Simulation summary

C_i near the interface of nitrided SiO$_{2}$ with polar-face 4H-SiC (0.6 Å into the amorphous SiO2 from interface 2, the C face, (000-1), of 4H-SiC against nitrided SiO2, bonded to 1 C + 1 O at charge +2, bonded to 1 C + 1 O + 1 Si at charge -2) was studied in HSE06 (remark: one site in one model; includes a wider rearrangement of the stack; this method missed its lab check), where its ε(+2/0) − E$_{VBM}$, 4H-SiC equals 0.29 eV, its energy of the 4H-SiC CBM above the +2/0 transition level equals 2.85 eV, its trap energy E$_{T}$ − E$_{V}$ for the +2/0 transition, with respect to the a-SiO$_{2}$ valence band equals 2.56 eV and its CTL (+2/0) depth below the a-SiO$_{2}$ CBM equals 4.91 eV.